Calculations on the recoil ejection of Cl from the surface of α-quartz SiO2(0001) with 9.7 geminal silanols per nm² after addition of 4.2 HCl per nm² (kick along the outward normal to the Cl atom, which has no covalent bonds to the surface and lies 1.03 Å below the highest atom, 1.44 nm² cell at 0 K) with RPBE on r2SCAN geometries (remark: not checked against measurements; it's an ion on the surface but leaves neutral, so this includes moving an electron) yield a frozen-atom removal energy (to take neutral Cl far away with every atom frozen) of 5.27 eV.
Calculations on the recoil ejection of N from the surface of AlN(0001) terminated by OH on 75 % and H2O on 25 % of the top-layer Al atoms (PKA: N with 4 N–Al bonds to the surface, depth from topmost atom: 2.87 Å, direction: outward normal, cell: 1.00 nm², temperature: 0 K) with r2SCAN (remark: not checked against measurements) yield a frozen-atom removal energy (to take neutral N far away with every atom frozen) of 11.44 eV.
With HSE06 on r2SCAN geometries, we obtain for the recoil ejection of I from the surface of (111) face of silicon with I at a coverage of 5.2 nm⁻² substituting for H in an original termination of one H per outermost atom (primary knock-on atom I in the topmost position, 1 I–Si bond to the slab, directed along the normal toward vacuum, 1.15 nm² cell, 0 K) (remark: the same calculation in r2SCAN missed its lab check on differences between elements' cohesive energies) a frozen-atom removal energy (to take neutral I far away with every atom frozen) of 2.72 eV.
With r2SCAN+rVV10 on r2SCAN geometries, we obtain for the recoil ejection of HfF3 from the surface of reconstructed m-HfO2(001) (initially bare) with 2.8 per nm² of O→2 F substitutions (whole HfF3 group kicked away from the surface along its normal, ligands shared with neighbours included, 4 Hf-O and 3 F-Hf surface bonds, Hf 1.60 Å below the topmost atom, 1.06 nm² slab cell at 0 K) (remark: not checked against measurements) a frozen-atom removal energy (to take neutral HfF3 far away with every atom frozen) of 16.86 eV.
With r2SCAN, we obtain for the recoil ejection of O from the surface of (10-10)-oriented ruthenium with 8.7 × 10¹⁴ oxygen atoms/cm² added to its bare surface (T = 0 K, cell area A = 0.92 nm², outward recoil ⊥ surface, outermost O bound to 3 substrate Ru atoms) (remark: this method missed its lab check on differences between elements' cohesive energies) a frozen-atom removal energy (to take neutral O far away with every atom frozen) of 5.38 eV.
With r2SCAN+rVV10 on r2SCAN geometries, we obtain for the recoil ejection of F from the surface of rearranged form of fluorinated rutile TiO2(110), with terminal F and bridging F (primary knock-on atom F in the topmost position, 1 F–Ti bond to the slab, directed along the normal toward vacuum, 1.15 nm² cell, 0 K) (remark: not checked against measurements) a frozen-atom removal energy (to take neutral F far away with every atom frozen) of 5.81 eV.
With PBEsol on r2SCAN geometries, we obtain for the recoil ejection of Br from the surface of (110)-oriented aluminum with 8.9 × 10¹⁴ bromine atoms/cm² added to its bare surface (primary knock-on atom Br in the topmost position, 1 Br–Al bond to the slab, directed along the normal toward vacuum, 0.90 nm² cell, 0 K) (remark: the same calculation in r2SCAN missed its lab check on differences between elements' cohesive energies) a frozen-atom removal energy (to take neutral Br far away with every atom frozen) of 4.41 eV.
Calculations on the recoil ejection of WF from the surface of (110)-oriented tungsten with 1.2 × 10¹⁴ fluorine atoms/cm² added to its bare surface (kick along the outward normal to the group WF as a whole with ligands that it shared with its neighbours, which has 10 W-W and 1 F-W bonds to the surface and whose W lies 1.62 Å below the highest atom, 0.85 nm² cell at 0 K) with RPBE on r2SCAN geometries (remark: the same calculation in r2SCAN missed its lab check on differences between elements' cohesive energies) yield a frozen-atom removal energy (to take neutral WF far away with every atom frozen) of 9.20 eV.